Crystal, System, Functional, Net spin on the atom (in its Voronoi cell) [electrons], Net s spin on the atom (in its PAW sphere) [electrons], Net p spin on the atom (in its PAW sphere) [electrons], Net d spin on the atom (in its PAW sphere) [electrons]
Si, "defect pair of interstitial C and a substitutional Ga atom (C_i–Ga_Si), charge 0, spin 1/2, about C2v symmetry, nucleus: Ga with 1 C at 1.92 Å and 2 Si at 2.32 Å, part of the defect, 1.92 Å from the atom with the most spin", HSE, -0.004, -0.007, -0.015, 0.028